Simulation summary

PBEsol on HSE06 geometries run on diamond cubic Si in Fd-3m, #227, substitutional B complexed with a Si interstitial, charge 0, spin 1/2, about Cs symmetry, nucleus: Si with 4 Si at 2.32 to 2.35 Å, 6.67 Å from the atom with the most spin (remark: this charge is never the stable one; the isotropic part lacks core polarization) finished: isotropic hyperfine constant a(²⁹Si) = -14.7 MHz, anisotropic HF interaction constant b for ²⁹Si (defined by A∥ = a + 2b) = -1.29 MHz
r2SCAN+rVV10 run on bare Ru(0001) surface, reaction Hf(OtBu)4 → C16H35HfO4* + H* (by C-H scission; Hf(OtBu)4 = tetrakis(tert-butoxo)hafnium) at a full inhibitor layer of ethanol (bound by EtOH → C2H5O* + ½ H2; 5.7 per nm²), in-plane cell area 1.57 nm² (remark: the inhibitors move aside, over an unknown barrier) finished: reacting C–H bond distance at the saddle point = 1.53 Å, reacting H–Ru bond distance at the saddle point = 1.69 Å, reacting C–Ru bond distance at the saddle point = 2.25 Å
transition-state theory on optB88-vdW//r2SCAN+rVV10 run on bare W(110), reaction HfCp(NMe2)3 → Hf(C5H5)(NMe2)2* + NMe2* (HfCp(NMe2)3 = (cyclopentadienyl)tris(dimethylamido)hafnium) at a full inhibitor layer of isopropanol (bound by iPrOH → C3H7O* + ½ H2; 4.0 per nm²), less one molecule per cell,, 1.48 nm² cell, gas at 10 Pa (remark: not checked against measurements; a product has no bond to the surface, and might desorb; an unconfirmed saddle; the inhibitors move aside, over an unknown barrier; the product can fall back, so it assumes a further step that takes 1 s; with estimated vibrations) finished: log10 of the net rate per site in s⁻¹ at 150 °C, ignoring competing reactions = -28.0, log10 of the net rate per site in s⁻¹ at 250 °C, ignoring competing reactions = -26.2, log10 of the net rate per site in s⁻¹ at 350 °C, ignoring competing reactions = -25.2
PBE0-D3(BJ) on r2SCAN+rVV10 geometries run on methylated silica glass (SiCOH) with equal numbers of methyl groups and Si atoms (simulation cell Si₂₂C₂₂O₃₃H₆₆), reaction Si-O + NH3 → Si-NH2 + H-O of one molecule with one Si-O bond, for one representative 1.63 Å Si–O bond, attacked Si coordinated by 3 O and 1 C, leaving O by 2 Si, Si–O–Si angle 148° (remark: not checked against measurements; the glass is a bond-switching model) finished: pre-reaction complex (PRC) formation energy from the free gas molecule and the empty glass host = -0.02 eV
DFT (r2SCAN) run on a-InGaZnO (In:Ga:Zn = 3:2:1), 12 O atoms (those within 4 Å of the defect) at an O vacancy holding one H (charge +1; as H on metal; the missing O was bonded to 3 In and 1 Ga; nearest metals Ga at 2.1 Å, In at 2.2 Å, In at 2.3 Å, In at 2.6 Å and Zn at 3.6 Å) (remark: not checked against measurements; a learned potential made the glass; without the cell's charged background, about 0.2 eV higher per unit of positive charge) finished: mean O 1s binding energy shift in the initial-state approximation, relative to the same atoms without the defect = 0.12 eV
r2SCAN+rVV10 run on XeF₂-adsorbed hydroxylated α-Al₂O₃ (0001) surface, 15.3 bridging OH groups/nm², non-dissociative adsorption, θ = 0.73 nm⁻² finished: shortest H···F hydrogen-bond distance (surface O-H donor) = 1.97 Å, largest Xe-F bond length change upon adsorption = 0.050 Å
r2SCAN+rVV10 run on clean NiAl(110), F atom (bonded to C; one of 3 alike) of intact adsorbed CF3, surface coverage 1.08 nm⁻² (remark: at best metastable, as a reacted form is lower) finished: F–C bond length = 1.36 Å, vertical position with respect to the top non-H surface atom prior to adsorption = 2.8 Å
DFT (r2SCAN) run on interstitial Ru atom in amorphous hydrogenated silicon carbonitride, a-SiCN:H, containing 21 at.% H, q = -1, average of the lowest-energy sites of the cells (remark: the glass is a bond-switching model; the guest binds to a flaw of the glass in some cells) finished: net Bader charge of Ru = -0.40 e, net spin magnetization = 1 μ_B
DFT (r2SCAN) run on substitutional H on an O site in amorphous indium zinc oxide (In/Zn = 1/2), net charge +1, bond lengths: H-Zn 1.75/2.06 Å, H-In 2.13 Å, closest H-O contact: 2.77 Å (remark: a learned potential made the glass; this method's wavenumbers just missed their lab check) finished: maximum harmonic vibrational wavenumber of H = 1144 cm-1, H Bader charge = -0.48 e
DFT-PBEsol run on single titanium adatom on the clean tantalum-terminated (0001) surface of θ-TaN, no chemical reaction with the support (remark: the same calculation in r2SCAN+rVV10 missed its lab check) finished: adatom binding energy Eb, free-atom reference (positive = bound) = 5.67 eV
rev-vdW-DF2//r2SCAN+rVV10 run on amorphous SiO₂ with 4.1×10¹⁴ OH/cm², reaction [C5H13O2Si]* + Ru(PhEt)(Et-chd) → [C5H13O2Si]Ru(PhEt)* + Et-chd (Ru(PhEt)(Et-chd) = (1-ethyl-1,4-cyclohexadiene)(ethylbenzene)ruthenium) at a full inhibitor layer of trimethoxy(propyl)silane (bound by Si(nPr)(OMe)3 + H* → SiC5H13O2* + CH4O; 2.8 per nm²), less one molecule per cell,, in-plane cell area 1.45 nm² (remark: not checked against measurements; one patch of a glass that a learned potential made; the separated products may be too high; the slab has a lower form) finished: ΔE_rxn (separated reactants → separated products) = 2.36 eV
r2SCAN+rVV10//rev-vdW-DF2 run on Mo(N(CH3)2)3N adsorbed on Mo/N-terminated β-Mo2N(001) (remark: the same calculation in rev-vdW-DF2 missed its lab check) finished: energy of formation from Mo(s), CH₄(g), NH₃(g) and H₂(g) = 2.94 eV
DD-r2SCAN run on 4H-SiC in P6₃mc, #186, carbon–silicon divacancy, hk configuration, C(h) and Si(k) sites, total magnetic moment 0 μ_B for q = -2 and 1 μ_B for q = -3 (remark: such values missed their lab check) finished: vertical electron photoionization energy of the defect in charge state -3 = 0.84 eV, vertical PL energy, valence band hole captured by the defect at q = -3 = 2.66 eV
r2SCAN with semicore states run on low-density a-InGaZnO₄ model with ρ = 4.75 g·cm⁻³, O atom (bonded to 3 In and 1 Zn at 2.08 to 2.27 Å), sample 3, generated by quenching, no defect introduced (remark: such values missed their lab check; a learned potential made the glass) finished: nuclear quadrupole coupling constant C_Q of ¹⁷O = 1.87 MHz
LC-ωPBE-D3(BJ)/SMD//B3LYP-D4 run on aq. reaction producing InCl₂(OH)(H₂O) + SbH₃ from H₂O + InCl₂(SbH₂)(H₂O), undissociated species, c = 1 mol/L, pure H2O as implicit solvent only (remark: checked against only a few measurements) finished: ΔrG(25 °C) = 59.5 kJ mol⁻¹
ωB97X-D3(BJ) run on gaseous AlClI⁺, singlet, cation of: chloroiodoaluminium finished: zero-point energy EZP = 0.079 eV
DFT (r2SCAN) run on a-InGaZnO (In:Ga:Zn = 4:1:1), O atom (bonded to 2 In, 1 Ga and 1 Zn; 3.23 Å from the defect) at an O vacancy (charge 0; the missing O was bonded to 1 In and 2 Ga; nearest metals Ga at 1.4 Å, In at 1.9 Å, Ga at 2.0 Å, In at 3.5 Å and In at 3.6 Å) (remark: such values missed their lab check; a learned potential made the glass) finished: nuclear quadrupole coupling constant C_Q of ¹⁷O = -3.50 MHz, asymmetry ηQ of the quadrupole coupling tensor = 0.36
HSE06 on r2SCAN geometries run on a-InGaZnO (In:Ga:Zn = 4:2:3), O atom (bonded to 2 In, 1 Ga and 1 Zn; 3.70 Å from the defect) at interstitial H (charge -1; as a hydroxyl; nearest metals Zn at 2.5 Å, In at 2.5 Å, In at 2.5 Å, In at 2.7 Å and Zn at 2.9 Å) (remark: such values missed their lab check; a learned potential made the glass; it may ionize in a larger cell; metals trap two of the electrons, and in HSE06 such forms are almost never as stable as charge +1) finished: nuclear quadrupole coupling constant C_Q of ¹⁷O = 1.82 MHz
HISS run on β-Si₃N₄ in P6₃/m, #176, interstitial H atom complexed with an interstitial O atom, spin state with total moment 1 μB for defect charge -2 and 0 μB for defect charge -3, metastable form of the defect at charge -3 (remark: one charge is never the lowest (negative U); the pair isn't bound at some charges) finished: offset ΔQ of the potential energy curve minima for charge states -2 and -3 = 2.62 amu^½ Å, ΔR_max between charge states -2 and -3 = 0.25 Å
RPBE//rev-vdW-DF2 run on the reaction cyclo[C(CH2CH3)(SiH3)CHCHCHCH]* → (EtCp)* + SiH3* on Ni/Si-terminated NiSi(111) (remark: not checked against measurements) finished: surface reaction energy ΔE, each adsorbate in its own cell = -1.29 eV
RPBE ΔSCF on r2SCAN+rVV10 geometries run on clean CoSi₂(111) with the surface stacking sequence Si/Co/Si, O atom (in CHO; bonded to C, and to Si of the surface) of reacted HCOOH (split into OH (on Si) and CHO (on Co and Si)), surface coverage 0.91 nm⁻² (remark: not checked against measurements; other products may be lower) finished: ΔBE(O 1s) vs. O bonded to C in HCOOH(g) (adsorbate-free surface work function Φ added) = -2.03 eV
DFT (r2SCAN) run on C54 TiSi2(001) under a thin melt-quenched TiN layer, layer of 45 atoms per nm², mean of 2 samples, 157 Å² surface cell, with a the shortest axis and c the longest (remark: a learned potential made the layer; the bare face reconstructs in this cell) finished: mean length of the Si–Ti bonds joining the added atoms to the substrate = 2.62 Å, mean length of the Ti–N bonds joining the added atoms to the substrate = 2.09 Å, average Ti-Ti bond length between deposited atoms and substrate atoms = 3.01 Å
r2SCAN+rVV10 run on AlN(10-10), with one F on each top Al and one H on each top N, after adsorbing 4.3 HF per nm², 0.93 nm² slab cell (remark: a rebuilt layer, which a real surface needn't reach) finished: mean net Bader charge before modification, lifted surface N atoms bonded to 2 added H atoms = -2.09 e, mean net Bader charge after modification, lifted surface N atoms bonded to 2 added H atoms = -1.25 e, ⟨d(N–Al)⟩ before modification (unbroken back bonds, lifted surface N bound to 2 added H) = 1.893 Å, average post-modification N–Al bond distance over the unbroken backbonds of lifted surface N coordinated to 2 added H = 1.995 Å
r2SCAN+rVV10 run on (100) surface of β-ZrF₄, top Zr atom (originally bonded to 6 F) carrying 3 Me2amd (the surface has 3 F fewer; Me2amd = N,N'-dimethylacetamidinate), 1.54 nm² slab cell (remark: a state may be metastable) finished: Bader net atomic charge (NAC) of Zr = 2.58 e, sum of the Bader charges of the ligands = -1.44 e, Δz(Zr), outward positive = 2.08 Å, length of the shortest bond between Zr and a surface atom = 2.16 Å, number of remaining Zr–surface bonds = 2
optB88-vdW//rev-vdW-DF2 run on surface step NH₃* + F* → NH₂* + HF* on an Mo(110) slab carrying 7.1 preadsorbed F atoms per nm², slab cell with a surface area of 1.12 nm² (remark: the same calculation in rev-vdW-DF2 missed its lab check on clean surfaces' barriers; the layer rearranges into a higher form than its reference, and a lower one may exist) finished: reaction barrier referenced to the separately adsorbed reactants = 1.03 eV, change in transition-state energy from the clean surface, with both energies relative to the gas = 0.33 eV
r2SCAN+rVV10 on rescaled PBEsol geometries run on Cu in Fm-3m, #225, [11-2]-oriented open step edge on the (111) face, obtained from the unreconstructed stepped (354) surface with single-layer steps and 10.1 Å terraces (remark: such dipoles came out smaller than the few measured ones) finished: dipole moment per step-edge period μ_step (positive for a work function decrease) = 0.296 D
DD-RSH-CAM run on 2H-WS₂, P replacing W (remark: a further charge may be stable; this method missed its lab check) finished: maximum stable charge state = 0.00 e
r2SCAN on HSE06 geometries run on wurtzite ZnO in P6₃mc, #186, Au replacing Zn, charge +2, spin 1/2, about Cs symmetry, nucleus: Au with 5 O at 2.01 to 2.31 Å, part of the defect, 2.31 Å from the atom with the most spin finished: Voronoi spin population of the atom = 0.178 electrons
PBEsol on rescaled r2SCAN geometries run on TaC in Fm-3m, #225, F bound to the C vacancy, 6 Ta and 12 C around the fluorine atom (remark: not checked against measurements) finished: vacancy trapping energy of interstitial fluorine neglecting zero-point energy (positive when trapping is favorable) = 4.63 eV, energy released when the vacancy captures an interstitial F atom (positive if exothermic, with r²SCAN zero-point correction) = 4.66 eV
r2SCAN+rVV10 run on polar orthorhombic (Pca21) HfO2 with Lu on 3.12% of the cation sites and Ta on 3.12% of the cation sites, stress-free, one quasi-random Hf30LuTaO64 cell finished: effective number of nearest neighbors of Lu = 6.8, average bond length of Lu = 2.225 Å, effective number of nearest neighbors of Hf = 6.8, average bond length of Hf = 2.131 Å, effective number of nearest neighbors of Ta = 6.6, average bond length of Ta = 2.046 Å
PBEsol ΔSCF on HSE06 geometries run on Si₃N₄ on polar-face Al₀.₂₅Ga₀.₇₅N, N atom (bonded to 1 H at 1.02 Å, 1 Al at 1.92 Å and 2 Ga at 1.94 to 1.97 Å; 3.5 Å from the defect's centre; 0.8 Å into the Al0.25Ga0.75N from the interface at the N face (000-1) of Al0.25Ga0.75N) at an N vacancy (charge +3; 2.3 Å into the amorphous Si3N4 from the interface at the N face (000-1) of Al0.25Ga0.75N) in a stack (remark: atoms' shifts narrowly missed their lab check; one small model of the interface; includes a wider rearrangement of the stack) finished: N 1s BE shift (reference: mean line position inside defect-free Al₀.₂₅Ga₀.₇₅N) = 1.59 eV, N 1s binding energy shift due to initial-state effects, relative to the line averaged over the Al₀.₂₅Ga₀.₇₅N interior before the defect is introduced = 1.00 eV, final-state shift ΔE_fin(N 1s) relative to the defect-free Al₀.₂₅Ga₀.₇₅N interior mean = 0.59 eV
harmonic transition-state theory on rev-vdW-DF2 run on CH₃CH₂CH₂* → CH₃CH₂CH* + H* on the Sc/Si-terminated ScSi(010) surface (lattice constants c < a < b) (remark: this method missed its lab check on barriers; the program warned about an electronic state) finished: log10 kf(200 °C) in s⁻¹ = -2.3, log10 kf(300 °C) in s⁻¹ = 0.4, log10 kf(400 °C) in s⁻¹ = 2.4, log10 of the reverse reaction rate per site in s⁻¹ at unit coverages and 300 °C = 6.1